Simulation summary

At the r2SCAN+SOC level, rhombohedral BiCu2Sn4 in R-3m, rhombohedral (remark: doubtful) shows a density of states within about 0.2 eV of the Fermi level of 0.428 states/eV per atom.